monoclinic HfO2, fluorine replacing oxygen next to titanium replacing hafnium, +1 charge state, on the oxygen site with 3 hafnium neighbors between 2.04 and 2.14 Å
functional: r²SCAN
remark: such values missed their lab check
initial-state chemical shift of the oxygen 1s binding energy for one atom 2.0 Å from the centre of the defect, referenced to the perfect lattice: 0.37 eV
initial-state chemical shift of the oxygen 1s binding energy for one atom 2.1 Å from the centre of the defect, referenced to the perfect lattice: 0.68 eV
initial-state chemical shift of the oxygen 1s binding energy for one atom 2.2 Å from the centre of the defect, referenced to the perfect lattice: 0.29 eV
initial-state chemical shift of the oxygen 1s binding energy for one atom 2.4 Å from the centre of the defect, referenced to the perfect lattice: 0.07 eV
initial-state chemical shift of the oxygen 1s binding energy for one atom 2.9 Å from the centre of the defect, referenced to the perfect lattice: 0.53 eV
initial-state chemical shift of the oxygen 1s binding energy for one atom 3.0 Å from the centre of the defect, referenced to the perfect lattice: 0.33 eV

gallium aluminum phosphide (Ga3AlP4) (P-43m, no. 215), tungsten replacing gallium, alloy with ordered site occupancies
functional: HSE
highest stable charge q: 1 e
lowest stable charge state: -1 e

dissociation of Al(C2H5)3* into Al(C2H5)2* and C2H5* on the Al-terminated Al3Ti(110) slab precovered by CH3CH(CH3)O at 2.9 per nm², surface cell area 1.4 nm²
functional: rev-vdW-DF2
remark: this method missed its lab check on clean surfaces' barriers; the layer rearranges into a lower form than its reference; any barrier to entering the layer is left out
TS energy vs. gas-phase reactant: -0.76 eV

gas-phase Co(CH2CHCH2)(CO)3 + SiCl4 ligand-exchange product complex before dissociation into CoCl(CO)3 and SiCl3CH2CHCH2, multiplicity = 1
functional: r2SCAN-D4//ωB97X-D3(BJ) (ωB97X-V for some structures)
remark: not checked against measurements
relative enthalpy ΔH at 298 K (isolated reactants taken as zero): 20.4 kJ/mol

4H-SiC, aluminum replacing carbon, 4H, h-site C, charge +3, 2 unpaired electrons, Al off-site, interstitial-plus-vacancy-like, no free-carrier scattering, 1×10²⁰ cm⁻³, direction-averaged
functional: r2SCAN + T-matrix and Boltzmann transport
remark: this method missed its lab check on dopants that give free carriers; the defect's scattering is probably a little low; leaves out scattering by the defect's spin or reorientation
drop in κ_lat at room temperature: 64 %
thermal resistivity increment ΔW (300 K): 4.2 m K/kW

bare RuAl(110), ordered monolayer of the phosphonic acid C12H24F3O3P (R-PO(OH)2 → RPO3H* + ½ H2, R = 12,12,12-trifluorododecyl), 3.99 molecules per nm², 1 per cell
functional: optB88-vdW on rev-vdW-DF2 geometries
remark: this kind of calculation missed its lab check; r2SCAN+rVV10's magnetism here may be an artefact; such changes were mostly too negative; noisy by about 0.05 eV
overlayer-induced change in work function ΔW: -0.19 eV

ZrBr2* + H* → ZrBr* + HBr* step on the Si-terminated ZrSi2 (021) surface (cell axes ordered c < a < b)
functional: rev-vdW-DF2
remark: this method missed its lab check; only an estimate, as no saddle converged
energy barrier measured from the isolated adsorbed reactants: 2.10 eV

Hf–O bond cleavage in Hf(OH)3-OHf(OH)3 (a cluster model of HfO2) by H3PO4 in aqueous solution, 2 additional explicit water molecules, 1 M etchant, pathway in which the metal first binds the incoming group
functional: ωB97M-V/SMD//B3LYP-D4
remark: this method missed its lab check; the metal has fewer neighbors than in many solids, so may react far more easily than its film; the metal may hold too few waters; ωB97M-V's barriers on metals are below measured ones; forms with a further bridge, which can be much lower, were left out
gas-phase electronic contribution to ΔG‡ at 25 °C: 109.2 kJ/mol
implicit solvation term in ΔG‡ (25 °C): -53.8 kJ/mol
zero-point energy contribution to the Gibbs free energy of activation at 25 °C: -2.8 kJ/mol
thermal contribution to the activation enthalpy (excluding zero-point energy) at 25 °C: -1.0 kJ/mol
−TΔ‡S (25 °C): 0.4 kJ/mol

amorphous In-Ga-Zn oxide (In:Ga:Zn = 1:2:1), O atom (neighbours Ga at 1.93 Å (which has 5 O), Ga at 1.95 Å (4 O), Zn at 1.98 Å (4 O), Zn at 2.16 Å (5 O)), defect-free, quenched sample 5, 1 eV broadening, energy scale calibrated to ZnO's measured peak
functional: r2SCAN with a full core hole
remark: not checked against measurements; a learned potential made the glass
O K-edge XAS peak cross-section (1st of 2 peaks): 1.28 Mb
σ_abs at O K-edge peak 2 of 2: 0.91 Mb

bare CoSi2(111), ending in a Si-Co-Si trilayer, I atom (bonded to Si) of intact adsorbed SiI4, coverage 0.91 per nm²
functional: r2SCAN ΔSCF on r2SCAN+rVV10 geometries
remark: not checked against measurements; at best metastable, as a reacted form is lower; a charge-transfer final state, so the main line may lie higher
ΔBE(I 3d5/2) vs. I bonded to Si in SiI4(g) (adsorbate-free surface work function Φ added): -1.77 eV
I 3d5/2 BE shift due to final-state effects, referenced to I bound to Si in SiI4 vapor (WF of the adsorbate-free surface added to the BE): -2.31 eV

α-quartz SiO2, technetium replacing silicon, charge 0, spin 1/2, about C2 symmetry, nucleus: Si with 4 O at 1.61 to 1.62 Å, 3.16 Å from the atom with the most spin, mean of 2 alike
functional: r2SCAN on HSE06 geometries
remark: the ground state is unsure; the isotropic part lacks core polarization
isotropic part of the ²⁹Si hyperfine tensor: -22.2 MHz
anisotropic part b of the silicon-29 hyperfine interaction (where A∥ = a + 2b): -1.79 MHz

WSi2 (I4/mmm), Ir on Si's site
functional: PBEsol on r2SCAN geometries
remark: not checked against measurements; may not be converged with the cell's size
defect formation energy of dissolved Ir, chemical potentials fixed by bulk Ir and bulk Si: 2.76 eV